Calculated properties

We ran r2SCAN+U+rVV10 on VSbO5 (P2_1/c) and found that its bulk modulus is 146 GPa.

We ran r2SCAN+U on TiCrO3 (P-1) and found that its bulk modulus is 214 GPa.

When Sc3GeSi4 (Amm2) is calculated with DFT-r2SCAN, the bulk modulus is 95 GPa.

When Ge5V6O25 (R-3) is calculated with DFT-r2SCAN, the bulk modulus is 36 GPa.

We ran r2SCAN+rVV10 on In2TeSe2 (I4_1md) and found that its bulk modulus is 18 GPa.

We ran DFT-r2SCAN on GaBiO3 (R3c) and found that its bulk modulus is 117 GPa.

We ran DFT-r2SCAN on PdSn2 (P4/mbm) and found that its bulk modulus is 92 GPa.

We ran DFT-r2SCAN on Nb8Lu8O31 (P1) and found that its bulk modulus is 159 GPa.

When Sc2Ge3Br6Cl6 (P-31m) is calculated with r2SCAN+rVV10, the bulk modulus is 17 GPa.

When SrLaN3 (Cmcm) is calculated with DFT-r2SCAN, the bulk modulus is 76 GPa.

When Ca3IrO6 (R-3) is calculated with DFT-r2SCAN, the bulk modulus is 115 GPa.

When Ba2BiScO6 (Fm-3m) is calculated with DFT-r2SCAN, the bulk modulus is 138 GPa.

When CoMn5V4 (C2/m) is calculated with DFT-r2SCAN, the bulk modulus is 112 GPa.

When CoFeSc (Imma) is calculated with DFT-r2SCAN, the bulk modulus is 130 GPa.

We ran DFT-r2SCAN on MgHf2TiN4 (P3121) and found that its bulk modulus is 250 GPa.

We ran DFT-r2SCAN on GaAl2N3 (Cmc21) and found that its bulk modulus is 206 GPa.